First-principles data

ordered Mg₁.₇₅Cd₀.₂₅Rh (C2/m, monoclinic), close dopant pair / PET-OMAD-S (machine-learned potential) / interaction energy of the pair (negative for attraction): 0.019 eV
Y₂La₂Ge₂O(100) surface (I4/mmm, tetragonal), 9.1 Å slab / r2SCAN+D3(BJ)-ATM / work function: 3.00 eV